At the scalar-relativistic ωB97M-V level, a neutral Ti atom interacting with a neutral Bi atom in vacuum (head-on approach along the lowest potential curve found, at the stated c.m. energy) (remark: not checked against measurements; lacks spin-orbit coupling, which matters here) shows a distance of closest approach (at 1 eV) of 2.102 Å, a distance of closest approach (at 3 eV) of 1.969 Å, a distance of closest approach (at 10 eV) of 1.745 Å, a distance of closest approach (at 30 eV) of 1.484 Å and a distance of closest approach (at 100 eV) of 1.178 Å.
At the scalar-relativistic r2SCAN level, an isolated pair of neutral Ne and Na atoms (lowest electronic state found, head-on collision, by centre-of-mass energy) (remark: not checked against measurements) shows a distance of closest approach (at 1 eV) of 1.750 Å, a distance of closest approach (at 3 eV) of 1.508 Å, a distance of closest approach (at 10 eV) of 1.257 Å, a distance of closest approach (at 30 eV) of 1.032 Å, a distance of closest approach (at 100 eV) of 0.745 Å and a distance of closest approach (at 300 eV) of 0.4976 Å.
At the scalar-relativistic CCSD(T) level, a neutral As atom interacting with a neutral Ba atom in vacuum (head-on approach along the lowest potential curve found, at the stated c.m. energy) (remark: not checked against measurements) shows a distance of closest approach (at 1 eV) of 2.163 Å, a distance of closest approach (at 3 eV) of 2.027 Å, a distance of closest approach (at 100 eV) of 1.205 Å and a distance of closest approach (at 300 eV) of 0.927 Å.
According to scalar-relativistic r2SCAN, a neutral F atom interacting with a neutral As atom in vacuum (head-on approach along the lowest potential curve found, at the stated c.m. energy) (remark: not checked against measurements) has a distance of closest approach (at 1 eV) of 1.328 Å, a distance of closest approach (at 3 eV) of 1.282 Å, a distance of closest approach (at 10 eV) of 1.180 Å, a distance of closest approach (at 30 eV) of 1.034 Å, a distance of closest approach (at 100 eV) of 0.836 Å and a distance of closest approach (at 300 eV) of 0.626 Å.
According to scalar-relativistic MP2, an isolated pair of neutral Fe and Re atoms (lowest electronic state found, head-on collision, by centre-of-mass energy) (remark: not checked against measurements; lacks spin-orbit coupling, which matters here) has a distance of closest approach (at 100 eV) of 1.048 Å.
At the scalar-relativistic LDA level, a neutral Cu atom interacting with a neutral Y atom in vacuum (head-on approach along the lowest potential curve found, at the stated c.m. energy) (remark: not checked against measurements) shows a distance of closest approach (at 1 eV) of 1.779 Å, a distance of closest approach (at 3 eV) of 1.678 Å, a distance of closest approach (at 10 eV) of 1.487 Å, a distance of closest approach (at 30 eV) of 1.273 Å, a distance of closest approach (at 100 eV) of 1.023 Å and a distance of closest approach (at 300 eV) of 0.805 Å.
At the scalar-relativistic PBE0 level, an isolated pair of neutral Xe and Ba atoms (lowest electronic state found, head-on collision, by centre-of-mass energy) (remark: not checked against measurements) shows a distance of closest approach (at 1 eV) of 2.882 Å, a distance of closest approach (at 3 eV) of 2.516 Å, a distance of closest approach (at 10 eV) of 2.129 Å, a distance of closest approach (at 30 eV) of 1.777 Å, a distance of closest approach (at 100 eV) of 1.383 Å and a distance of closest approach (at 300 eV) of 1.047 Å.
At the scalar-relativistic LDA level, a neutral Sc atom interacting with a neutral Ga atom in vacuum (head-on approach along the lowest potential curve found, at the stated c.m. energy) (remark: not checked against measurements) shows a distance of closest approach (at 1000 eV) of 0.522 Å and a distance of closest approach (at 3000 eV) of 0.3578 Å.
According to scalar-relativistic CCSD(T), a neutral N atom interacting with a neutral Kr atom in vacuum (head-on approach along the lowest potential curve found, at the stated c.m. energy) (remark: not checked against measurements) has a distance of closest approach (at 1000 eV) of 0.4042 Å and a distance of closest approach (at 3000 eV) of 0.2563 Å.
According to scalar-relativistic Hartree-Fock, an isolated pair of neutral N and Cs atoms (lowest electronic state found, head-on collision, by centre-of-mass energy) (remark: not checked against measurements) has a distance of closest approach (at 3 eV) of 1.908 Å, a distance of closest approach (at 10 eV) of 1.457 Å, a distance of closest approach (at 30 eV) of 1.194 Å, a distance of closest approach (at 100 eV) of 0.936 Å, a distance of closest approach (at 300 eV) of 0.688 Å and a distance of closest approach (at 1000 eV) of 0.4619 Å.
At the scalar-relativistic ωB97M-V level, a neutral Li atom interacting with a neutral Cr atom in vacuum (head-on approach along the lowest potential curve found, at the stated c.m. energy) (remark: not checked against measurements) shows a distance of closest approach (at 1 eV) of 1.676 Å, a distance of closest approach (at 3 eV) of 1.459 Å, a distance of closest approach (at 10 eV) of 1.136 Å, a distance of closest approach (at 30 eV) of 0.871 Å, a distance of closest approach (at 100 eV) of 0.620 Å and a distance of closest approach (at 300 eV) of 0.4178 Å.
According to scalar-relativistic LDA, an isolated pair of neutral Ar and Rh atoms (lowest electronic state found, head-on collision, by centre-of-mass energy) (remark: not checked against measurements) has a distance of closest approach (at 1 eV) of 1.854 Å, a distance of closest approach (at 3 eV) of 1.724 Å, a distance of closest approach (at 10 eV) of 1.516 Å, a distance of closest approach (at 30 eV) of 1.283 Å, a distance of closest approach (at 100 eV) of 1.018 Å and a distance of closest approach (at 300 eV) of 0.798 Å.
According to scalar-relativistic ωB97M-V, a neutral V atom interacting with a neutral Xe atom in vacuum (head-on approach along the lowest potential curve found, at the stated c.m. energy) (remark: not checked against measurements) has a distance of closest approach (at 1000 eV) of 0.617 Å and a distance of closest approach (at 3000 eV) of 0.4354 Å.
According to scalar-relativistic ωB97M-V, an isolated pair of neutral Fe and Se atoms (lowest electronic state found, head-on collision, by centre-of-mass energy) (remark: not checked against measurements) has a distance of closest approach (at 1000 eV) of 0.558 Å and a distance of closest approach (at 3000 eV) of 0.3896 Å.
According to scalar-relativistic Hartree-Fock, a neutral In atom interacting with a neutral W atom in vacuum (head-on approach along the lowest potential curve found, at the stated c.m. energy) (remark: not checked against measurements) has a distance of closest approach (at 300 eV) of 0.983 Å, a distance of closest approach (at 1000 eV) of 0.739 Å and a distance of closest approach (at 3000 eV) of 0.543 Å.
At the scalar-relativistic MP2 level, a neutral Be atom interacting with a neutral Cs atom in vacuum (head-on approach along the lowest potential curve found, at the stated c.m. energy) (remark: not checked against measurements) shows a distance of closest approach (at 1000 eV) of 0.3841 Å and a distance of closest approach (at 3000 eV) of 0.238 Å.
According to scalar-relativistic r2SCAN, a neutral V atom interacting with a neutral Se atom in vacuum (head-on approach along the lowest potential curve found, at the stated c.m. energy) (remark: not checked against measurements; r2SCAN's free V atom has a configuration that isn't the lowest in CCSD(T)) has a distance of closest approach (at 1 eV) of 1.681 Å, a distance of closest approach (at 3 eV) of 1.622 Å, a distance of closest approach (at 10 eV) of 1.483 Å, a distance of closest approach (at 30 eV) of 1.284 Å and a distance of closest approach (at 100 eV) of 1.022 Å.
According to scalar-relativistic LDA, a neutral F atom interacting with a second neutral F atom in vacuum (head-on approach along the lowest potential curve found, at the stated c.m. energy) (remark: not checked against measurements) has a distance of closest approach (at 1000 eV) of 0.2796 Å and a distance of closest approach (at 3000 eV) of 0.156 Å.
According to scalar-relativistic LDA, a neutral Mg atom interacting with a neutral Sn atom in vacuum (head-on approach along the lowest potential curve found, at the stated c.m. energy) (remark: not checked against measurements) has a distance of closest approach (at 1 eV) of 2.023 Å, a distance of closest approach (at 3 eV) of 1.868 Å, a distance of closest approach (at 10 eV) of 1.595 Å, a distance of closest approach (at 30 eV) of 1.298 Å, a distance of closest approach (at 100 eV) of 1.005 Å and a distance of closest approach (at 300 eV) of 0.767 Å.
According to scalar-relativistic Hartree-Fock, a neutral H atom interacting with a neutral Mg atom in vacuum (head-on approach along the lowest potential curve found, at the stated c.m. energy) (remark: not checked against measurements) has a distance of closest approach (at 1 eV) of 1.226 Å, a distance of closest approach (at 3 eV) of 1.099 Å, a distance of closest approach (at 10 eV) of 0.872 Å, a distance of closest approach (at 30 eV) of 0.599 Å, a distance of closest approach (at 100 eV) of 0.3442 Å and a distance of closest approach (at 300 eV) of 0.2045 Å.
According to scalar-relativistic r2SCAN, a neutral Mg atom interacting with a neutral Hf atom in vacuum (head-on approach along the lowest potential curve found, at the stated c.m. energy) (remark: not checked against measurements) has a distance of closest approach (at 300 eV) of 0.755 Å, a distance of closest approach (at 1000 eV) of 0.536 Å and a distance of closest approach (at 3000 eV) of 0.3693 Å.
At the scalar-relativistic CCSD(T) level, a neutral O atom interacting with a neutral Pt atom in vacuum (head-on approach along the lowest potential curve found, at the stated c.m. energy) (remark: not checked against measurements) shows a distance of closest approach (at 300 eV) of 0.689 Å, a distance of closest approach (at 1000 eV) of 0.4899 Å and a distance of closest approach (at 3000 eV) of 0.3316 Å.
According to scalar-relativistic Hartree-Fock, a neutral Ge atom interacting with a neutral W atom in vacuum (head-on approach along the lowest potential curve found, at the stated c.m. energy) (remark: not checked against measurements; lacks spin-orbit coupling, which matters here) has a distance of closest approach (at 1 eV) of 2.079 Å, a distance of closest approach (at 3 eV) of 1.920 Å, a distance of closest approach (at 10 eV) of 1.672 Å, a distance of closest approach (at 30 eV) of 1.420 Å and a distance of closest approach (at 100 eV) of 1.138 Å.
At the scalar-relativistic PBE0 level, a neutral Kr atom interacting with a neutral Rh atom in vacuum (head-on approach along the lowest potential curve found, at the stated c.m. energy) (remark: not checked against measurements) shows a distance of closest approach (at 1000 eV) of 0.652 Å and a distance of closest approach (at 3000 eV) of 0.4658 Å.
According to scalar-relativistic PBE0, a neutral Sn atom interacting with a neutral Au atom in vacuum (head-on approach along the lowest potential curve found, at the stated c.m. energy) (remark: not checked against measurements) has a distance of closest approach (at 1 eV) of 1.988 Å, a distance of closest approach (at 3 eV) of 1.906 Å, a distance of closest approach (at 10 eV) of 1.743 Å, a distance of closest approach (at 30 eV) of 1.536 Å, a distance of closest approach (at 100 eV) of 1.271 Å and a distance of closest approach (at 300 eV) of 1.018 Å.
At the scalar-relativistic PBE0 level, a neutral Co atom interacting with a neutral Rh atom in vacuum (head-on approach along the lowest potential curve found, at the stated c.m. energy) (remark: not checked against measurements) shows a distance of closest approach (at 1 eV) of 1.699 Å, a distance of closest approach (at 3 eV) of 1.620 Å, a distance of closest approach (at 10 eV) of 1.448 Å, a distance of closest approach (at 30 eV) of 1.253 Å, a distance of closest approach (at 100 eV) of 1.018 Å and a distance of closest approach (at 300 eV) of 0.806 Å.
At the scalar-relativistic r2SCAN level, a neutral Al atom interacting with a neutral Ir atom in vacuum (head-on approach along the lowest potential curve found, at the stated c.m. energy) (remark: not checked against measurements) shows a distance of closest approach (at 300 eV) of 0.792 Å, a distance of closest approach (at 1000 eV) of 0.560 Å and a distance of closest approach (at 3000 eV) of 0.3904 Å.
According to scalar-relativistic LDA, an isolated pair of neutral Be and Ca atoms (lowest electronic state found, head-on collision, by centre-of-mass energy) (remark: not checked against measurements) has a distance of closest approach (at 1000 eV) of 0.2788 Å and a distance of closest approach (at 3000 eV) of 0.1557 Å.
At the scalar-relativistic LDA level, a neutral Ni atom interacting with a neutral Zr atom in vacuum (head-on approach along the lowest potential curve found, at the stated c.m. energy) (remark: not checked against measurements) shows a distance of closest approach (at 1000 eV) of 0.598 Å and a distance of closest approach (at 3000 eV) of 0.4179 Å.
At the scalar-relativistic LDA level, a neutral B atom interacting with a neutral Pb atom in vacuum (head-on approach along the lowest potential curve found, at the stated c.m. energy) (remark: not checked against measurements; lacks spin-orbit coupling, which matters here) shows a distance of closest approach (at 1 eV) of 1.596 Å, a distance of closest approach (at 3 eV) of 1.516 Å, a distance of closest approach (at 10 eV) of 1.349 Å, a distance of closest approach (at 30 eV) of 1.131 Å and a distance of closest approach (at 100 eV) of 0.869 Å.
According to scalar-relativistic ωB97M-V, a neutral Be atom interacting with a neutral Sb atom in vacuum (head-on approach along the lowest potential curve found, at the stated c.m. energy) (remark: not checked against measurements) has a distance of closest approach (at 1000 eV) of 0.3718 Å and a distance of closest approach (at 3000 eV) of 0.2317 Å.
According to scalar-relativistic Hartree-Fock, an isolated pair of neutral Cr and Mo atoms (lowest electronic state found, head-on collision, by centre-of-mass energy) (remark: not checked against measurements) has a distance of closest approach (at 3000 eV) of 0.4081 Å.